First-principles data

| formula | symmetry | theory | density of states within about 0.2 eV of the Fermi level [states/eV per atom] |
|---|---|---|---|
| Hf1 Ta1 W4 | C2/m | r²SCAN | 0.599 |
| TaRu8 | I4/mmm | r²SCAN | 1.058 |
| TiNb3CN3 | R3m | r2SCAN+rVV10 | 0.338 |
| As1 Sn2 Ta6 | P-62m | optB88-vdW | 0.833 |